Simulation summary

Within ωB97M-V/C-PCM//B3LYP-D4 with no outer waters, the formation of [Zn(C₂H₂N₃)(H₂O)₅]⁺ from [Zn(H₂O)₆]²⁺ and C₂H₂N₃⁻ with release of H₂O in aqueous solution (ligand, in any protonation state: 1,2,4-triazole) (remark: the same calculation in ωB97M-V/SMD missed its lab check) is found to have a base-10 logarithm of the binding constant K at 25 °C of 11.2.